First-principles data

Calculations on Ca6As3BrCl2 in P31m, trigonal with MS2 yield an alloy formation enthalpy from the P3m1 parent compounds Ca2AsCl and Ca2AsBr of 2.064 meV/atom.